Calculated properties

Q: What does DFT (r2SCAN) give for Rh<sub>3</sub>PtGa (space group C2/c)?
A: The n(Ga 4p) per atom summed over filled states is 2.2 and the occupied Ga 4p band centre relative to E<sub>F</sub> is -4.27 eV.

Task: estimate the DFT (r2SCAN) result for LaCo<sub>2</sub>Zn (space group R3m).
Answer: n(Zn 3d) per atom summed over filled states 9.9 and occupied Zn 3d band centre relative to E<sub>F</sub> -7.46 eV

Q: What does DFT (r2SCAN) give for Ba<sub>3</sub>In<sub>4</sub>Ge<sub>2</sub> (space group C2/m)?
A: The n(Ba 5p) per atom summed over filled states is 6.0, the occupied Ba 5p band centre relative to E<sub>F</sub> is -13.97 eV, the n(In 5s) per atom summed over filled states is 1.2, the occupied In 5s band centre relative to E<sub>F</sub> is -5.75 eV, the n(In 5p) per atom summed over filled states is 2.5 and the occupied In 5p band centre relative to E<sub>F</sub> is -2.33 eV.

Q: What does r²SCAN+rVV10 give for La<sub>4</sub>GaSe<sub>2</sub>S (space group P2/m)?
A: The n(Ga 4p) per atom summed over filled states is 2.2, the occupied Ga 4p band centre relative to E<sub>F</sub> is -0.84 eV, the n(Se 4p) per atom summed over filled states is 4.5, the occupied Se 4p band centre relative to E<sub>F</sub> is -4.09 eV, the n(S 3p) per atom summed over filled states is 4.6 and the occupied S 3p band centre relative to E<sub>F</sub> is -4.37 eV.

Task: estimate the r²SCAN+rVV10 result for C<sub>7</sub>H<sub>5</sub>Cl<sub>2</sub>NO (space group Cc).
Answer: n(N 2p) per atom summed over filled states 3.7, occupied N 2p band center relative to the valence band maximum -5.88 eV, n(Cl 3p) per atom summed over filled states 5.1 and occupied Cl 3p band center relative to the valence band maximum -3.04 eV

Task: estimate the r²SCAN+U result for CaFe<sub>4</sub>(PO<sub>4</sub>)<sub>4</sub> (space group P-1).
Answer: n(Fe 3d) per atom summed over filled states 5.9, occupied Fe 3d band center relative to the valence band maximum -5.15 eV, n(P 3p) per atom summed over filled states 1.0, occupied P 3p band center relative to the valence band maximum -6.70 eV, n(O 2p) per atom summed over filled states 5.1 and occupied O 2p band center relative to the valence band maximum -4.49 eV

Q: What does DFT (r2SCAN) give for TaNbRhPt (space group Pmmm)?
A: The n(Ta 5d) per atom summed over filled states is 3.9, the occupied Ta 5d band centre relative to E<sub>F</sub> is -2.59 eV, the n(Nb 4d) per atom summed over filled states is 4.2, the occupied Nb 4d band centre relative to E<sub>F</sub> is -2.54 eV, the n(Rh 4d) per atom summed over filled states is 8.2 and the occupied Rh 4d band centre relative to E<sub>F</sub> is -3.00 eV.

Task: estimate the DFT (r2SCAN) result for Mg<sub>4</sub>Ni<sub>3</sub>Sn<sub>8</sub> (space group P-4m2).
Answer: n(Ni 3d) per atom summed over filled states 9.0, occupied Ni 3d band centre relative to E<sub>F</sub> -1.93 eV, n(Sn 5s) per atom summed over filled states 1.6, occupied Sn 5s band centre relative to E<sub>F</sub> -7.21 eV, n(Sn 5p) per atom summed over filled states 2.9 and occupied Sn 5p band centre relative to E<sub>F</sub> -3.00 eV

Task: estimate the DFT (r2SCAN) result for La<sub>3</sub>Pt<sub>2</sub>Si<sub>4</sub> (space group C2/m).
Answer: n(Si 3p) per atom summed over filled states 2.9 and occupied Si 3p band centre relative to E<sub>F</sub> -2.93 eV

Q: What does r²SCAN+U give for Sr<sub>2</sub>CrNpO<sub>6</sub> (space group P-1)?
A: The n(O 2p) per atom summed over filled states is 4.9 and the occupied O 2p band center relative to the valence band maximum is -3.29 eV.

Task: estimate the DFT (r2SCAN) result for ZnPt(CN)<sub>6</sub> (space group Fm-3m).
Answer: n(N 2p) per atom summed over filled states 3.6 and occupied N 2p band center relative to the valence band maximum -1.88 eV

Task: estimate the DFT (r2SCAN) result for V<sub>8</sub>Al<sub>4</sub>CN<sub>3</sub> (space group P-3m1).
Answer: n(V 3d) per atom summed over filled states 3.8, occupied V 3d band centre relative to E<sub>F</sub> -2.57 eV, n(Al 3p) per atom summed over filled states 2.3, occupied Al 3p band centre relative to E<sub>F</sub> -3.64 eV, n(C 2p) per atom summed over filled states 3.2 and occupied C 2p band centre relative to E<sub>F</sub> -4.68 eV

Q: What does r²SCAN+rVV10 give for Cs<sub>3</sub>LiPa<sub>3</sub>Se<sub>8</sub> (space group R-3m)?
A: The n(Cs 5p) per atom summed over filled states is 6.0, the occupied Cs 5p band center relative to the valence band maximum is -9.76 eV, the n(Pa 6d) per atom summed over filled states is 2.4, the n(Pa 5f) per atom summed over filled states is 1.8, the occupied Pa 5f band center relative to the valence band maximum is -1.05 eV and the n(Se 4p) per atom summed over filled states is 4.6.

Task: estimate the DFT (r2SCAN) result for Sc<sub>6</sub>CoAg<sub>2</sub> (space group Amm2).
Answer: n(Sc 3d) per atom summed over filled states 1.9, occupied Sc 3d band centre relative to E<sub>F</sub> -1.27 eV, n(Co 3d) per atom summed over filled states 8.0, occupied Co 3d band centre relative to E<sub>F</sub> -1.89 eV, n(Ag 4d) per atom summed over filled states 9.7 and occupied Ag 4d band centre relative to E<sub>F</sub> -5.30 eV

Task: estimate the r²SCAN+rVV10 result for GaSn<sub>4</sub>Se<sub>6</sub> (space group Cc).
Answer: n(Se 4p) per atom summed over filled states 4.5 and occupied Se 4p band centre relative to E<sub>F</sub> -3.23 eV

Q: What does r²SCAN+rVV10 give for EuGa2Br8 (space group C2/m)?
A: The n(Eu 5d) per atom summed over filled states is 1.0, the n(Eu 4f) per atom summed over filled states is 7.0, the occupied Eu 4f band center relative to the valence band maximum is -0.04 eV, the n(Ga 4s) per atom summed over filled states is 0.8, the occupied Ga 4s band center relative to the valence band maximum is -8.32 eV and the n(Ga 4p) per atom summed over filled states is 1.4.

Q: What does DFT (r2SCAN) give for CaCu<sub>6</sub>Au<sub>6</sub> (space group Immm)?
A: The n(Cu 3d) per atom summed over filled states is 9.8, the occupied Cu 3d band centre relative to E<sub>F</sub> is -2.69 eV, the n(Au 5d) per atom summed over filled states is 9.8 and the occupied Au 5d band centre relative to E<sub>F</sub> is -4.63 eV.

Task: estimate the DFT (r2SCAN) result for Na3Cd2SbS6 (space group C2/m).
Answer: n(Cd 4d) per atom summed over filled states 10, occupied Cd 4d band center relative to the valence band maximum -7.45 eV, n(Sb 5s) per atom summed over filled states 1.4, occupied Sb 5s band center relative to the valence band maximum -10.15 eV, n(Sb 5p) per atom summed over filled states 2.4 and n(S 3p) per atom summed over filled states 5.0

Q: What does DFT (r2SCAN) give for PdPt2Zn (space group P4/mmm)?
A: The n(Pd 4d) per atom summed over filled states is 9.3, the occupied Pd 4d band centre relative to E<sub>F</sub> is -3.03 eV, the n(Pt 5d) per atom summed over filled states is 9.1, the occupied Pt 5d band centre relative to E<sub>F</sub> is -3.15 eV, the n(Zn 3d) per atom summed over filled states is 10 and the occupied Zn 3d band centre relative to E<sub>F</sub> is -7.15 eV.

Task: estimate the DFT (r2SCAN) result for La<sub>2</sub>MgRuC (space group P4/mmm).
Answer: n(C 2p) per atom summed over filled states 3.1 and occupied C 2p band centre relative to E<sub>F</sub> -2.95 eV

Q: What does DFT (r2SCAN) give for Ba<sub>2</sub>RhAuGa (space group P4/nmm)?
A: The n(Ga 4s) per atom summed over filled states is 1.4, the occupied Ga 4s band centre relative to E<sub>F</sub> is -6.34 eV, the n(Ga 4p) per atom summed over filled states is 2.4 and the occupied Ga 4p band centre relative to E<sub>F</sub> is -2.27 eV.

Task: estimate the DFT (r2SCAN) result for Pd<sub>5</sub>As (space group C2/m).
Answer: n(Pd 4d) per atom summed over filled states 9.3, occupied Pd 4d band centre relative to E<sub>F</sub> -2.68 eV, n(As 4s) per atom summed over filled states 1.6, occupied As 4s band centre relative to E<sub>F</sub> -12.18 eV, n(As 4p) per atom summed over filled states 3.3 and occupied As 4p band centre relative to E<sub>F</sub> -5.15 eV

Q: What does r²SCAN+rVV10 give for Rb<sub>2</sub>PH (space group Pnma)?
A: The n(Rb 4p) per atom summed over filled states is 6.0, the occupied Rb 4p band center relative to the valence band maximum is -11.59 eV, the n(P 3p) per atom summed over filled states is 4.5, the occupied P 3p band center relative to the valence band maximum is -0.89 eV, the n(H 1s) per atom summed over filled states is 1.1 and the occupied H 1s band center relative to the valence band maximum is -6.62 eV.

Q: What does DFT (r2SCAN) give for La<sub>3</sub>Pd<sub>4</sub>Ga<sub>2</sub> (space group C2/m)?
A: The n(Ga 4s) per atom summed over filled states is 1.2, the occupied Ga 4s band centre relative to E<sub>F</sub> is -6.42 eV, the n(Ga 4p) per atom summed over filled states is 2.0 and the occupied Ga 4p band centre relative to E<sub>F</sub> is -2.36 eV.